Calculated properties

Q: What does HISS + transition-state theory with r²SCAN prefactors give for interstitial F in amorphous InGaZnO4 of low density (5.53 g/cm³) (mean over sites) (remark: a learned potential made the glass; not checked against measurements; a lower hop is often missed; one hop doesn't show how mobile it is)?
A: The log10 of the lowest-barrier hop's rate per second (charge -1, F moves to another place, at 100 °C) is -2.5, the log10 of the lowest-barrier hop's rate per second (charge -1, F moves to another place, at 250 °C) is 1.9 and the log10 of the lowest-barrier hop's rate per second (charge -1, F moves to another place, at 400 °C) is 4.3.